According to r2SCAN+U+rVV10, CsTi2Cl7 (space group P2/c) has a bulk modulus K of 21 GPa.